Calculated properties

harmonic transition-state theory on RPBE//rev-vdW-DF2 predicts that the reaction Al(CH3)2Cl* → Al(CH3)Cl* + CH3* on Al-terminated RuAl(100) precovered with 1.9 PF3 per nm² (1.07 nm² cell) (remark: an adsorbed state may be short-lived; the surface itself rearranges; may be too fast, as any rise to the separated fragments isn't counted) has a 200 °C forward rate constant, log10(k/s⁻¹) of 6.6, a 300 °C forward rate constant, log10(k/s⁻¹) of 7.8 and a 400 °C forward rate constant, log10(k/s⁻¹) of 8.7.

r2SCAN ΔSCF gives Ba on Hf's site next to interstitial Li in monoclinic HfO2 (P21/c) (charge -1, atom: Li with 5 O at 1.83 to 2.27 Å and 4 Hf at 2.62 to 2.78 Å, part of the defect) (remark: such values missed their lab check, which had only other elements) a Li 1s core-level binding energy shift relative to substitutional Li on the Hf site in charge state -3 of 0.41 eV, an initial-state component of the Li 1s XPS chemical shift, referenced to lithium substituting for hafnium in the -3 charge state of 1.15 eV and a core-hole screening contribution to the Li 1s binding-energy shift with respect to substitutional Li_Hf with charge -3 of -0.74 eV.

rev-vdW-DF2 predicts that CH3 adsorbed on Al/Ni-terminated NiAl(110) precovered with 3.0 (EtCp) per nm² (1.64 nm² cell) has a shortest interfacial C–Ni bond, adsorbate C to surface Ni of 2.14 angstrom, a shortest interfacial C–Al bond, adsorbate C to surface Al of 2.37 angstrom and a longest C–H bond in the adsorbed species of 1.11 angstrom.

TASK on r2SCAN+rVV10 geometries predicts that Se-site-doped 2H-WSe₂ (P63/mmc) with an atomic ratio S/(Se + S) of 2.08% (6.7×10²⁰ cm⁻³) (layered bulk, neutral dopants in a periodic supercell, undoped r2SCAN+rVV10 lattice parameters, without SOC) (remark: not checked against measurements) has an energy of the conduction valley at 0.25 of the way from K to H relative to the band edge in the undoped host of 0.096 eV, a doped-minus-undoped energy of the conduction valley at 0.25 of the way from K to H relative to the conduction band edge of -0.009 eV, a depth of the valence valley at K below the valence band edge in the undoped host of 0.222 eV and a doping-induced change in the K valence valley depth beneath the valence band top of 0.013 eV.

LAK ΔSCF on r2SCAN geometries predicts that an In atom (with a share of the trapped electrons; neighbours O at 2.23, 2.25, 2.28 and 2.30 Å; nearest metal Zn at 3.10 Å; 1.66 Å from the defect) at an O vacancy with one H 3.3 Å away (charge -1; as H on metal; the missing O was bonded to 3 In and 1 Zn; the metals nearest to the vacant site are In at 1.7 Å, In at 2.1 Å, In at 2.5 Å, In at 2.7 Å and Zn at 3.7 Å) in a-InGaZnO (In:Ga:Zn = 3:1:2) (remark: not checked against measurements; a learned potential made the glass; it may ionize in a larger cell; metals trap two of the electrons, and in HSE06 such forms are almost never as stable as charge +1; without the cell's charged background, about 0.2 eV higher per unit of positive charge) has an In 3d core-level binding energy shift relative to the In average in the defect-free film of -0.42 eV.

non-spin-polarized r2SCAN+rVV10//rev-vdW-DF2 gives the reaction Mo(N(CH3)2)(NH2)* → Mo(N(CH3)2)(NH)* + H* on β-Mo2N(001) (remark: the same calculation in rev-vdW-DF2 missed its lab check; these minima needn't be the lowest) an E_a (forward, from the last local minimum before the TS) of 1.178 eV and a barrier of the reverse reaction from the nearest minimum on the product side of the transition state of 1.262 eV.

DFT-r2SCAN predicts that an In atom (bonded to 5 O; 3.02 Å from the defect) at interstitial H (charge +1; as a hydroxyl; nearest metals Zn at 2.5 Å, Zn at 2.5 Å, In at 2.7 Å, In at 3.0 Å and In at 3.0 Å) in amorphous InZnO_x (In/Zn = 1/1) (remark: such values missed their lab check, which had only other elements; a learned potential made the glass) has an indium-115 quadrupolar coupling C_Q of 153 MHz and an electric field gradient asymmetry parameter of 0.69.

DFT-r2SCAN predicts that an O atom (bonded to 1 In and 3 Zn; 3.17 Å from the defect) at an O vacancy with one H 2.4 Å away (charge -1; as H on metal; the missing O was bonded to 1 In and 3 Zn; the metals nearest to the vacant site are In at 1.7 Å, Zn at 1.8 Å, Zn at 2.0 Å, Zn at 2.3 Å and In at 3.3 Å) in amorphous InZnO_x (In/Zn = 1/3) (remark: such values missed their lab check; a learned potential made the glass; it may ionize in a larger cell; metals trap two of the electrons, and in HSE06 such forms are almost never as stable as charge +1) has a NQCC C_Q for ¹⁷O of -2.53 MHz and an electric field gradient asymmetry parameter of 0.74.

HSE06 (partly with r2SCAN force constants) + T-matrix and Boltzmann transport predicts that Al on Si's site in beta-Si3N4 (P63/m) (neutral, 1 unpaired electron, 1e20 defects/cm³) (remark: the same calculation in r2SCAN missed its lab check; leaves out scattering by the defect's spin or reorientation; this method makes the pure crystal's conductivity far too high) has a mean phonon-defect scattering rate at 2 THz (force-constant perturbation only) of 0.58 ns⁻¹, a mean phonon-defect scattering rate at 3 THz (force-constant perturbation only) of 5.7 ns⁻¹, a mean phonon-defect scattering rate at 4 THz (force-constant perturbation only) of 10 ns⁻¹, a mean phonon-defect scattering rate at 6 THz (force-constant perturbation only) of 79 ns⁻¹, a mean phonon-defect scattering rate at 8 THz (force-constant perturbation only) of 130 ns⁻¹ and a mean phonon-defect scattering rate at 12 THz (force-constant perturbation only) of 110 ns⁻¹.

r2SCAN+rVV10//rev-vdW-DF2 gives the surface reaction CH₃CH(CH₃)OH_ads → CH₃CH(CH₂)OH_ads + H_ads on Ir(111) with 2.9 × 10¹⁴ cm⁻² of preadsorbed PF₃ (periodic surface cell of 1.03 square nanometres) (remark: the same calculation in rev-vdW-DF2 missed its lab check on clean surfaces' barriers) a transition-state energy relative to the adsorbed reactant of 0.60 eV and a ΔE_TS relative to the clean surface (gas-phase reference for both) of -0.02 eV.

r2SCAN+rVV10 gives a wurtzite-phase AlN (0001) layer between two grounded Ti-terminated TiN (111) contacts (8 cation planes thick, rock-salt TiN strained to fit the film, abrupt single-domain model, with 1 N added for each outermost cation at its top interface, polarized away from the top interface) (remark: not checked against measurements; an electrode reconstructed) an out-of-plane electric field E_film (negative if opposed to the polarization P) of -6.9 MV/cm.

transition-state theory on PBEsol with r2SCAN+rVV10's prefactor gives one Au atom adsorbed on the Al(111) slab with an applied equibiaxial tensile strain of 3% (remark: not checked against measurements; the prefactor is assumed, and may be tenfold off) an adatom-surface atom exchange rate per path at 25 °C of 3.9e+06 s⁻¹, an adatom-surface atom exchange rate per path at 100 °C of 5.2e+07 s⁻¹, an adatom-surface atom exchange rate per path at 250 °C of 1e+09 s⁻¹ and an adatom-surface atom exchange rate per path at 400 °C of 5.1e+09 s⁻¹.

RPBE at r2SCAN's lattice gives Mg on Ga's site next to N on As's site in zinc-blende GaAs (F-43m) (charge -1, C3v symmetry, local vibrational mode: the highest of 3, 2-fold degenerate) a harmonic mode frequency ω (64-site supercell, Brillouin zone sampled at one point) of 476 1/cm.

binary-encounter-Bethe (BEB) theory on G0W0 levels//ωB97X-D3(BJ) predicts that gaseous Sn(CH2SiMe3)Cl3 (name: trichloro(trimethylsilylmethyl)tin) (remark: not checked against measurements) has a total electron-impact ionization cross section at 100 eV of 27.9 Å², a total electron-impact ionization cross section at 200 eV of 21.4 Å², a total electron-impact ionization cross section at 500 eV of 12.2 Å² and a total electron-impact ionization cross section at 1000 eV of 7.27 Å².

DFT-HSE06 predicts that an Os dopant on a Ga site in β-Ga₂O₃ (C2/m) (charge +2, spin 3/2, on the Ga site with 6 O at a mean 2.00 Å, about Cs symmetry, nucleus: Ga with 6 O at 1.90 to 2.19 Å, 3.14 Å from the atom with the most spin, mean of 2 alike) has a Voronoi spin population of the atom of 0.010 electrons, a local s-channel spin population (PAW-sphere projection) of 0.005 electrons, a l = 1 component of the spin population in the atom's PAW sphere of 0.005 electrons and an atomic d spin population ρ_d (PAW sphere) of 0.002 electrons.

PBE0-D3(BJ) on r2SCAN+rVV10 geometries gives the reaction B-O + H2 → B-H + H-O of one molecule with one B-O bond in BSG (Si₃₀B₈O₇₂, B:Si = 4:15) (at a representative 1.37 Å B–O bond, attacked B coordinated by 3 O, leaving O by 1 B and 1 Si, B–O–Si angle 118°) (remark: not checked against measurements; the glass is a bond-switching model) a pre-reaction complex (PRC) formation energy from the free gas molecule and the empty glass host of 0.54 eV.